First-principles data

With HSE06, we obtain for a vacancy of B beside O on N's site in free-standing monolayer h-BN (remark: such sites, shapes and spins missed their lab check) a distance from the O atom to its nearest neighbour, B (charge 0) of 1.38 Å, a Bader charge of the O atom (charge 0) of -1.61 e, a net spin moment (charge -1) of 1 μB, a distance from the O atom to its nearest neighbour, B (charge -1) of 1.36 Å, a Bader charge of the O atom (charge -1) of -1.62 e and a net spin moment (charge -2) of 0.0 μB.